compound & space group & case & theory & remark & defect formation energy [eV] \\
\hline
YSc$_{4}$InN$_{6}$ & Pm & neutral N-site vacancy (next to 1 In and 5 Sc), 24-atom cell, from the pure elements & OFR2 & doubtful: it includes the strain energy of another functional's geometry & 3.28 \\
ScPd$_{5}$S & P4/mmm & neutral Sc interstitial, 28-atom cell, from the pure elements & rev-vdW-DF2 & doubtful: it includes the strain energy of another functional's geometry & -0.52 \\
Cd$_{3}$SnS$_{4}$ & P4/mmm & neutral S-site vacancy (next to 5 Cd and 1 Sn), 32-atom cell, from the pure elements & PET-OMAD-S (machine-learned potential) & - & 2.44 \\
GaAl$_{2}$N$_{3}$ & C2/m & neutral Ga-on-Al antisite defect (site 2 of 2), 48-atom cell, from the pure elements & PBEsol & doubtful: the cell isn't fully relaxed & 2.47 \\
SrCaPt & F-43m & neutral Ca-site vacancy, 48-atom cell, from the pure elements & r2SCAN & doubtful & 0.79 \\
Ta2Pd9Ni & P4/mmm & neutral Ni vacancy, 48-atom cell, from the pure elements & SevenNet-l3i5 (machine-learned potential) & - & 0.26 \\
In$_{2}$Al$_{6}$AsSb$_{7}$ & P3m1 & neutral Sb-site vacancy (site 5 of 7), 48-atom cell, from the pure elements & HSE06 & doubtful: it includes the strain energy of another functional's geometry & 4.17 \\
Y$_{5}$S$_{6}$ & C2/m & neutral H at an interstitial site, 33-atom cell, S-rich & PET-MAD-S 1.6 (machine-learned potential) & - & 0.14 \\